{"formula": "single N-for-O substitution in amorphous-phase InGaZnO4", "case": "O site originally coordinated by two Ga at 1.84 and 1.88 Å and one Zn at 2.03 Å", "xc": "HISS", "remark": "a learned potential made the glass; not checked against measurements, and a related check on crystals missed; one site in one model", "transition level (+1/−1) below E_c [eV]": 1.31, "transition level (+1/−1) above E_v [eV]": 2.14}